- cubic yttrium oxide, missing O atom adjacent to F on the O site, charge 0, spin 1/2, about C1 symmetry, nucleus: Y with 5 O at 2.21 to 2.36 Å, 3.88 Å from the atom with the most spin: HSE06 (remark: hardly checked against measurements for such a metal; the orbital term is left out, and may be large; the isotropic part lacks core polarization) isotropic HFCC of ⁸⁹Y 12.0 MHz, Y-89 axial HFCC b (A∥ = a_iso + 2b) -2.92 MHz